Calculated properties

trigonal CrIO₆Se [P3] by r²SCAN+U → magnetic moment per atom 0.33 μB/atom
NaAlSn5 [P21] by r²SCAN+rVV10 → magnetic moment per atom 0.00 μB/atom
B19 IrW by r²SCAN, intrinsic part, bands filled at 300 K → r2SCAN SHC -223 ħ/e S/cm, unconventional spin Hall conductivity (r²SCAN, spin polarisation along the spin flow) 155 ħ/e S/cm
triclinic ordered Zr₀.₅Ti₀.₅Ta₂O₄N₂ [P1̄] by r²SCANh → calculated lowest direct bandgap 3.56 eV, bandgap calculated with spin–orbit coupling (SOC) 3.37 eV, D_calc 9.08 g/cm3, formation energy with respect to competing phases 43 meV/atom